Calculations on the clean (2×2) adatom-reconstructed Si(111) surface, with rest atoms, after uptake of 1.3 H atoms/nm² (1.53 nm² cell) with RPBE//r²SCAN+rVV10 (remark: r2SCAN+rVV10 missed its lab check on level shifts) yield a shift of the vacuum level from the unmodified surface (against the potential deep in the slab) of -0.05 eV.
Calculations on a rearranged, initially bare monoclinic HfO2(001) surface at an adsorbed HF coverage of 17.1 nm⁻² (1.05 nm² cell) with RPBE//r²SCAN+rVV10 (remark: a rebuilt layer, which a real surface needn't reach) yield a shift of the vacuum level from the unmodified surface (against the potential deep in the slab) of -1.01 eV.